At the PBEsol ΔSCF on r2SCAN+rVV10 geometries level, a Cl atom (in Cl3Ta; bonded to Ta; accepting an H bond from N; Cl-Ta 2.51 Å) of the adsorbed product of the step N-TaCl4* + H → N-TaCl3* + HCl (earlier: TaCl5 binds at N-H and loses Cl as HCl) on θ-TaN(0001), with a full layer of NH in the places of the next N (coverage 1.12 per nm²) (remark: not checked against measurements; an idealized termination; the program warned about the relaxation's electronic state; the slab is probably too thin, so it may be 0.4 eV off; the product may have lower forms) shows a ΔE$_{B}$(Cl 2p3/2) + Φ(adsorbate-free surface), relative to the average over 5 Cl bonded to Ta in gaseous TaCl$_{5}$ of -5.56 eV. At the HSE06 ΔSCF on r2SCAN+rVV10 geometries level, a Cl atom (bonded to Si) of intact adsorbed SiCl4 on partially F-terminated AlN(0001) (three F to every four top Al atoms) (coverage 1.00 per nm²) (remark: not checked against measurements; the slab has an unscreened polarization field; at best metastable, as a reacted form is lower; a bond of the surface opens) shows a Cl 2p3/2 BE shift (reference: Cl attached to Si in SiCl$_{4}$ vapor) of 0.28 eV. At the HSE06 ΔSCF on r2SCAN+rVV10 geometries level, a Cl atom (bonded to 2 Hf of the surface) of reacted Si2Cl6 (split into Cl5FSi2 (with F from the slab, on Hf) and Cl (on Hf)) on amorphous HfO$_{2}$ surface at a coverage of 6.7 F atoms per nm² (coverage 0.84 per nm²) (remark: not checked against measurements; one small patch, and a learned potential made the glass; the surface is metastable, as it has a lower form; other products may be lower) shows a Cl 2p3/2 BE shift (reference: Cl attached to Si in Si$_{2}$Cl$_{6}$ vapor) of -1.86 eV. At the r2SCAN ΔSCF on r2SCAN+rVV10 geometries level, a Cl atom (bonded to Si, and to Ir of the surface) of intact adsorbed SiMe2Cl2 on adsorbate-free Ir(111) (coverage 0.98 per nm²) (remark: not checked against measurements; at best metastable, as a reacted form is lower) shows a core-level Cl 2p3/2 binding-energy shift (relative to Cl bonded to Si in gaseous SiMe2Cl2, after adding the adsorbate-free surface's work function) of -0.94 eV, an initial-state part of the Cl 2p3/2 shift (relative to Cl bonded to Si in gaseous SiMe2Cl2, after adding the adsorbate-free surface's work function) of 1.68 eV and a final-state (screening) part of the Cl 2p3/2 shift (relative to Cl bonded to Si in gaseous SiMe2Cl2, after adding the adsorbate-free surface's work function) of -2.62 eV. According to HSE06 ΔSCF on r2SCAN+rVV10 geometries, a Cl atom (bonded to Al; accepting 2 H bonds from O) of intact adsorbed AlMe2Cl on amorphous Si$_{2}$N$_{2}$O surface bearing 1.7 NH$_{2}$, 3.4 OH and 3.4 NH nm⁻² (coverage 0.85 per nm²) (remark: not checked against measurements; one small patch, and a learned potential made the glass; the surface is metastable, as it has a lower form) has a core-level Cl 2p3/2 binding-energy shift relative to Cl bonded to Al in gaseous AlMe2Cl of -1.42 eV. At the HSE06 ΔSCF on r2SCAN+rVV10 geometries level, a Cl atom (bonded to Ta; Cl-Ta 2.22 Å) of intact adsorbed TaCl5 on β-Si$_{3}$N$_{4}$ (0001) surface without adsorbates (coverage 0.67 per nm²) (remark: not checked against measurements; the surface is metastable, as it has a lower form; partly dissociated, with a bond stretched by over 18%; less sure, as electrons probably drifted into a level that the hole pulls down) shows an E$_{B}$(Cl 2p3/2) minus mean E$_{B}$ of the 5 Cl bonded to Ta in gaseous TaCl$_{5}$ of -0.41 eV. According to RPBE ΔSCF on r2SCAN+rVV10 geometries, a Cl atom (bonded to W, and to 2 Rh of the surface; one of 2 alike) of intact adsorbed WCl6 on bare Rh(111) (coverage 1.01 per nm²) (remark: not checked against measurements; at best metastable, as a reacted form is lower) has a Cl 2p3/2 binding energy shift relative to Cl bonded to W in gas-phase WCl$_{6}$ (work function of the adsorbate-free surface added) of -1.50 eV. At the r2SCAN ΔSCF on r2SCAN+rVV10 geometries level, a Cl atom (bonded to 3 W of the surface) of the adsorbed product of the step HfCl4 → HfCl3* + Cl* on half-monolayer (2×1) phase of O in triply coordinated sites on W(110) (coverage 0.88 per nm²) (remark: not checked against measurements; the product may have lower forms) shows a Cl 2p3/2 binding energy shift relative to Cl bonded to Hf in gas-phase HfCl$_{4}$ (work function of the adsorbate-free surface added) of -1.86 eV, a Cl 2p3/2 BE shift, initial-state part (adsorbate-free surface WF added, reference: Cl bonded to Hf in gas-phase HfCl$_{4}$) of 1.03 eV and an electronic relaxation part of the work-function-corrected chlorine 2p3/2 XPS shift vs. Cl attached to Hf in HfCl$_{4}$ vapour (Φ of the adsorbate-free surface added) of -2.89 eV.